Simulation summary

When a near-interfacial Ge DB with three back bonds to Si in a stack of SiO2 on strain-relaxed (001) Si0.75Ge0.25 (0.5 Å into the Si0.75Ge0.25 from interface 2, total charge 0, reaction: Ge• + H2O → Ge-OH + H) is calculated with r²SCAN+rVV10 + transition-state theory with a kT/h prefactor (remark: one path at one site in one model; the released atom ends up bonded, not free; an end point may not be fully relaxed; not checked against measurements), the common logarithm of the forward rate coefficient in s⁻¹, with zero-point correction, at 125 °C is -6.9 and the common logarithm of the forward rate coefficient in s⁻¹, with zero-point correction, at 400 °C is 1.4.

We ran PBE0-D3(BJ)//ωB97X-D3(BJ) on the dissociative (e,2e) ionization of gas-phase Co(CF3)(CO)4 to CO⁺ and neutral Co(CF3)(CO)3 (remark: not checked against measurements; a ground state's spin is unsure) and found that its thermochemical reaction threshold ΔE(0 K) is 15.33 eV.

We ran rev-vdW-DF2 on an adlayer of CH3O on Al/Cu-terminated η2-CuAl(001) (axes b < c < a) (1.23 nm² cell) (remark: not checked against measurements; the surface itself rearranges) and found that its Ē_f per adsorbate (θ = 4.1 nm⁻², zero of energy: CH4(g), H2O(g), H2(g)) is -0.38 eV and its Ē_f per adsorbate (θ = 5.7 nm⁻², zero of energy: CH4(g), H2O(g), H2(g)) is -0.32 eV.

When beryllium on the silicon sublattice at the C-core 90° Shockley partial dislocation in C1 Si1 [F-43m] (Burgers vector 1/6⟨112⟩, line along ⟨110⟩, glide plane (111), core structure: glide set, with the double-period reconstruction, one defect per 12.3 Å of line) is calculated with r²SCAN, the nearest-neighbor distance of Be at the dislocation core, charge state 0 is 1.72 Å, the Loewdin partial charge of the beryllium atom at the dislocation core, for overall defect charge 0 is 1.50 e, the lowest-energy site to core center distance (q = 0) is 2.3 Å and the percentage excess in Voronoi volume, in the pristine core, at its preferred site in charge state 0 is -1.2 %.

We ran ωB97M-V//ωB97X-D3(BJ) on the reactant complex of the gas-phase protolysis Pt(MeCp)(CH3)2(OH) + H2O → Pt(MeCp)(CH3)(OH)2 + CH4 (singlet) (remark: not checked against measurements) and found that its enthalpy relative to the separated reactants at 298 K is -41.9 kJ mol⁻¹.

When an Rh atom dissolved interstitially in amorphous TiSi2O6 (charge 0, mean over cells' lowest sites) is calculated with DD-PBE0 on r²SCAN geometries (remark: not checked against measurements; a learned potential made the glass), the E_sol vs. isolated Rh atom is -1.74 eV.

When a surface Si atom (bonded to 4 O, and to N of the adsorbate; 1.0 Å below the adsorbate-free surface's top heavy atom) beside intact adsorbed Sn(NMe2)4 on dried a-SiO2 with strained, exposed Si atoms and 1.4 free OH groups per nm² (coverage 0.69 per nm²) is calculated with r²SCAN on r²SCAN+rVV10 geometries (remark: one small patch, and a learned potential made the glass; the surface is metastable, as it has a lower form), the Bader charge on Si in the ground state is 3.19 e and the Bader charge on core-ionised Si, counting the hole's positive charge is 3.23 e.

We ran HSE on substitutional defect (NH3)_Se in an unsupported 2H-WSe2 monolayer (remark: the same atoms are lower as another defect; such values missed their lab check) and found that its (+/0) charge transition level above the VBM is 0.54 eV, its (+/0) charge transition level below the CBM is 1.54 eV, its ε(+1/0) vs. vacuum is -4.93 eV, its (0/-) charge transition level above the VBM is 1.84 eV, its (0/-) charge transition level below the CBM is 0.24 eV and its ε(0/-1) vs. vacuum is -3.63 eV.

We ran r²SCAN+rVV10 on vacancy-compensated In-doped Pca2₁ HfO2, In on 6.25% of cation sites and vacancies on 1.56% of O sites ((001) film at -2% biaxial strain, one quasi-random Hf30In2O63 cell, uniform polarization reversal with oxygen crossing the cation planes, through Pbcm) (remark: not checked against measurements) and found that its ferroelectric switching energy barrier is 162.1 meV per formula unit, its energy difference between the reversed and initial states at fixed dopant positions is 10.6 meV per formula unit and its Ps = ΔP/2 along the c axis is 67.6 μC/cm2.

We ran LAK on r²SCAN geometries on an O atom (bonded to 4 In at 2.15 to 2.28 Å) in non-crystalline In–Ga–Zn oxide with [In]:[Ga]:[Zn] = 4:1:1 (defect-free, quenched sample 7) (remark: such values missed their lab check; a learned potential made the glass) and found that its ¹⁷O C_Q is -2.50 MHz.

When the aqueous cleavage of the Si-O bond of Si(CH3)(OH)2-OSiH3 (a cluster model of a low-k organosilicate) by water (helped by F⁻) (3 further explicit waters, etchant at 1 mol/L, associative path) is calculated with ωB97M-V/SMD//B3LYP-D4 (remark: this method missed its lab check), the Eel(adduct intermediate) − Eel(separated reactants) is 9.8 kJ mol⁻¹ and the E_elec(TS2, Si–O breaking and H transfer) − E_elec(separated reactants) is 14.9 kJ mol⁻¹.

We ran rev-vdW-DF2 on the reaction H2O* → OH* + H* on Ru(0001) precovered with 1.9 chd per nm² (1.59 nm² cell, chd: 1,3-cyclohexadiene) (remark: this method missed its lab check on clean surfaces' barriers; any barrier to entering the layer is left out) and found that its ETS − E(gas-phase reactant) is 0.08 eV.